DFT results

Calculations on a Si–vacancy defect pair (Si_B–V_B) in h-boron nitride (at the measured lattice, charge -3, spin 1/2, about C1 symmetry, nucleus: B with 4 N at 1.54 to 1.57 Å, 2.94 Å from the atom with the most spin) with hybrid DFT (HSE06) (remark: in a test radical the isotropic part was over 25% off the all-electron value) yield an isotropic ¹¹B hyperfine coupling a of 24.3 MHz and an axial ¹¹B hyperfine coupling b (A∥ = a + 2b) of 3.04 MHz.